DFT results

When the Mg$_{2}$In$_{5}$ (3 1 -2) surface (C2/c) is calculated with DFT-r2SCAN, the γ$_{surf}$ is 0.4 J m⁻².
When the Nd$_{6}$Ge$_{3}$S$_{14}$ (01-11) surface (P3) is calculated with r2SCAN+rVV10, the γ$_{surf}$ is 0.8 J m⁻².
We ran DFT-r2SCAN on the Na$_{3}$GdI$_{6}$ (2 2 -1) surface (C2) (remark: perhaps lowered by a distortion) and found that its γ$_{surf}$ is 0.1 J m⁻².
When the α-BaAl$_{2}$Ge$_{2}$ (1 0 0) surface is calculated with DFT-r2SCAN, the γ$_{surf}$ is 0.8 J m⁻².
We ran DFT-r2SCAN on the EuGdPd$_{2}$P$_{2}$ (10-13) surface (P6$_{3}$/mmc) and found that its γ$_{surf}$ is 1.2 J m⁻².
We ran r2SCAN+rVV10 on the Hf$_{6}$Pd$_{7}$Al$_{16}$ (1 0 0) surface (Fm-3m) and found that its γ$_{surf}$ is 2.1 J m⁻².
When the (10-13) surface of Ge3TeSe2 (P3m1) is calculated with r2SCAN+D4, the γ$_{surf}$ is 0.3 J m⁻².
We ran DFT-r2SCAN on the (11-20) surface of DyPt2In (P63/mmc) and found that its γ$_{surf}$ is 1.3 J m⁻².
When the PbZr$_{15}$O$_{32}$ (1 -3 1) surface (P1) is calculated with DFT-r2SCAN, the γ$_{surf}$ is 1.3 J m⁻².
We ran r2SCAN+rVV10 on the Ta$_{5}$W (3 1 0) surface (C2/m) and found that its γ$_{surf}$ is 3.0 J m⁻².
When the CuGa$_{2}$AsTe$_{2}$ (1 1 6) surface (I-4m2) is calculated with r2SCAN+rVV10, the γ$_{surf}$ is 0.6 J m⁻².
We ran r2SCAN+rVV10 on the (011) surface of Tl2SnTe3 (Pnma) (remark: perhaps lowered by a distortion) and found that its γ$_{surf}$ is 0.3 J m⁻².